Simulation summary

Q: What does HSE06 give for Sn substituting for Ga (site 2 of 2) in Ga3Al4BN8 [Cm, monoclinic] (1 in 12)?
A: The substitution energy is 3.94 eV.

Q: What does r2SCAN give for Fe substituting for Zn in InGaZnO4 [R3m] (1 in 4) (remark: doubtful: the run may have ended in a false, metastable or unconverged electronic or spin state)?
A: The substitution energy is 1.00 eV.

Task: estimate the HSE06 result for Bi substituting for Zr in monoclinic ZrO2 [P2_1/c, monoclinic] (1 in 16).
Answer: substitution energy 9.15 eV

Task: estimate the HSE06 result for F substituting for O (next to 1 Hf and 2 Zr) in HfZr2TiO8 (hafnium zirconium titanium oxide) [C2/m, monoclinic] (1 in 24) (remark: doubtful: it includes the strain energy of another functional's geometry).
Answer: substitution energy 0.16 eV

Task: estimate the r2SCAN result for Hf substituting for Zr (7-fold site) in Zr3CoSi3 (zirconium cobalt silicide) [C2/m, monoclinic] (1 in 18).
Answer: substitution energy 0.26 eV

Task: estimate the r2SCAN result for Te substituting for I (1-fold site) in RbC2N2I3 [Pmmn, orthorhombic] (1 in 12).
Answer: substitution energy 1.04 eV

Task: estimate the r2SCAN result for Ge substituting for P (site 2 of 2) in Ga3Al2P3Sb2 [Cm, monoclinic] (1 in 9) (remark: doubtful).
Answer: substitution energy 1.55 eV

Q: What does SG4 give for Re substituting for Hg in beta-HgS [F-43m] (1 in 16) (remark: doubtful)?
A: The substitution energy is 2.05 eV.

Task: estimate the PBEsol result for Cd substituting for Au (6-fold site) in Ca2Au9Sn intermetallic [C2/m, monoclinic] (1 in 27) (remark: doubtful: two programs disagree under PBEsol).
Answer: substitution energy 0.18 eV

Q: What does PBEsol give for Sb substituting for As (site 2 of 2) in Ba2GeAs2 [P2_1/c, monoclinic] (1 in 16)?
A: The substitution energy is 0.35 eV.

Q: What does r2SCAN give for Cr substituting for Mo in MoNiP (molybdenum nickel phosphide) [Pnma, orthorhombic] (1 in 8) (remark: doubtful: it includes the strain energy of another functional's geometry)?
A: The substitution energy is -0.18 eV.

Task: estimate the LDA result for Au substituting for Cu (next to 12 Cu) in AgCu4 intermetallic [I4/mmm, tetragonal] (1 in 20) (remark: doubtful: it includes the strain energy of another functional's geometry).
Answer: substitution energy -0.17 eV

Q: What does LDA give for Rh substituting for Te in hexagonal GaTe (1 in 16) (remark: doubtful: it includes the strain energy of another functional's geometry)?
A: The substitution energy is 2.21 eV.

Task: estimate the r2SCAN+D3(BJ) result for O substituting for F (site 6 of 6) in ZnAs2F12 [P-1, triclinic] (1 in 36) (remark: doubtful: it includes the strain energy of another functional's geometry).
Answer: substitution energy 3.34 eV

Q: What does r2SCAN give for Co substituting for Ge in Zr3GeO8 [I-42m, tetragonal] (1 in 4) (remark: doubtful: two programs disagree under PBEsol)?
A: The substitution energy is 3.60 eV.

Q: What does HSE06 give for Cl substituting for As in SC16 GaAs [Pa-3, cubic] (1 in 16) (remark: doubtful: it includes the strain energy of another functional's geometry)?
A: The substitution energy is 0.64 eV.

Q: What does PET-OMat-S (machine-learned potential) give for Y substituting for Sc (6-fold site) in Sc8C3NS3 [R-3m, rhombohedral] (1 in 16)?
A: The substitution energy is 0.49 eV.

Q: What does PBEsol give for Hg substituting for Ga (site 2 of 5) in Rh3Ga5 [P-1] (1 in 20)?
A: The substitution energy is 1.58 eV.

Task: estimate the BLYP+D3 result for Zn substituting for Cd (site 2 of 2) in Ba2Cd2As3 (barium cadmium arsenide) [C2/m, monoclinic] (1 in 12) (remark: doubtful: it includes the strain energy of another functional's geometry).
Answer: substitution energy 0.11 eV

Task: estimate the HSE06 result for Nb substituting for Hf in Hf4Ru7Ge6 [Im-3m] (1 in 8).
Answer: substitution energy 1.67 eV

Q: What does SOGGA give for Ge substituting for C in LaPt2B2C [I4/mmm, tetragonal] (1 in 5) (remark: doubtful: it includes the strain energy of another functional's geometry)?
A: The substitution energy is 2.25 eV.

Task: estimate the OFR2 result for Al substituting for Sn in Ti5Ga2Sn intermetallic [Fmmm, orthorhombic] (1 in 4) (remark: doubtful: it includes the strain energy of another functional's geometry).
Answer: substitution energy 0.51 eV

Q: What does r2SCAN give for Se substituting for I in RbKBrI [P4/mmm, tetragonal] (1 in 8)?
A: The substitution energy is 2.44 eV.

Q: What does r2SCAN-L give for Bi substituting for Ti in B11 TiAu [P4/nmm] (1 in 16) (remark: doubtful: it includes the strain energy of another functional's geometry)?
A: The substitution energy is 1.85 eV.